DFT results

When Os substitutional at the Pt site of freestanding single-layer 1T-PtSe2 is calculated with r2SCAN+rVV10 (remark: such values missed their lab check), the transition level above valence band (+1/0) is 0.08 eV, the transition level below conduction band (+1/0) is 1.49 eV, the transition level relative to the vacuum level (+1/0) is -5.87 eV, the transition level above valence band (0/-1) is 1.10 eV, the transition level below conduction band (0/-1) is 0.47 eV and the transition level relative to the vacuum level (0/-1) is -4.85 eV.
When interstitial H in 2H-molybdenum diselenide [P63/mmc] is calculated with r2SCAN+rVV10 with HSE06 band edges (remark: not checked against measurements), the transition level above valence band (+1/0) is 1.06 eV and the transition level below conduction band (+1/0) is 0.33 eV.
When interstitial Si in tetragonal zirconia is calculated with DD-RSH-CAM (remark: a lower state may be missing; the guest may have taken a host atom's site; this method missed its lab check), the transition level above valence band (+4/0) is 5.43 eV and the transition level below conduction band (+4/0) is 1.24 eV.
When F-site N in rhombohedral yttrium oxyfluoride is calculated with G₀W₀@r2SCAN + r2SCAN relaxation energies (remark: the host's gap may be too narrow; not converged with the cell's size; not checked against measurements), the transition level above valence band (-1/-2) is 3.71 eV.